Calculated properties

gaseous VCl3Br was studied in PBE0-D3(BJ), where its coordination bond length V-Cl, central atom to ligand equals 2.124 angstrom, its coordination bond length V-Br, central atom to ligand equals 2.272 angstrom, its q(V) of the central atom, IAO equals 1.14 e and its Q_Bader of the central V equals 1.84 e.
an intermediate in the gas-phase exchange of ligands between VOCl3 and BH3 to give VH(O)Cl2 and BH2Cl (spin singlet, original and newly formed bonds coexisting) was studied in ωB97X-D3(BJ), where its interatomic distance R(V-Cl) for the bond cleaved during the reaction equals 2.31 angstrom, its Mayer bond order of the reaction's scissile V–Cl bond equals 0.66, its interatomic distance R(B-H) for the bond cleaved during the reaction equals 1.29 angstrom, its Mayer bond order of the reaction's scissile B–H bond equals 0.52, its r(V–H) for the bond made in the reaction equals 1.77 angstrom and its Mayer bond order (MBO) of the V–H bond created during the reaction equals 0.42.
gaseous VCl3(NMe2) was studied in PBE0-D3(BJ), where its coordination bond length V-Cl, central atom to ligand equals 2.159 angstrom, its coordination bond length V-N, central atom to ligand equals 1.785 angstrom, its q(V) of the central atom, IAO equals 1.19 e and its Q_Bader of the central V equals 1.88 e.
Within ωB97X-D3(BJ), the product complex of the gas-phase ligand exchange VOCl3 + BH3 → VH(O)Cl2 + BH2Cl (singlet) is found to have an interatomic distance R(V-Cl) for the bond cleaved during the reaction of 2.90 angstrom, a Mayer bond order of the reaction's scissile V–Cl bond of 0.15, an interatomic distance R(B-H) for the bond cleaved during the reaction of 1.29 angstrom, a Mayer bond order of the reaction's scissile B–H bond of 0.59, a r(V–H) for the bond made in the reaction of 1.79 angstrom and a Mayer bond order (MBO) of the V–H bond created during the reaction of 0.36.
gaseous VCl4⁺ (singlet, cation of: vanadium tetrachloride) was studied in ωB97X-D3(BJ), where its r(V-Cl) (center to ligand) equals 2.043 angstrom, its minimum Cl-V-Cl angle equals 109 deg and its largest chlorine–vanadium–chlorine bond angle equals 110 deg.
gaseous VCl3(NH2) was studied in PBE0-D3(BJ), where its coordination bond length V-Cl, central atom to ligand equals 2.151 angstrom, its coordination bond length V-N, central atom to ligand equals 1.788 angstrom, its q(V) of the central atom, IAO equals 1.22 e and its Q_Bader of the central V equals 1.92 e.
Within ωB97X-D3(BJ), the product complex in the VOCl2 + SiH3Cl abstraction channel of the gas-phase VOCl3 + SiH3 reaction (spin-1/2 state) is found to have an interatomic distance R(V-Cl) for the bond cleaved during the reaction of 2.42 angstrom, a Mayer bond order of the reaction's scissile V–Cl bond of 0.46, a r(Si–Cl) for the bond made in the reaction of 2.13 angstrom and a Mayer bond order (MBO) of the Si–Cl bond created during the reaction of 0.88.
Within ωB97X-D3(BJ), gaseous VCl2⁺ (triplet, cation of: vanadium dichloride) is found to have a r(V-Cl) (center to ligand) of 2.077 angstrom and a Cl–V–Cl valence angle of 133 deg.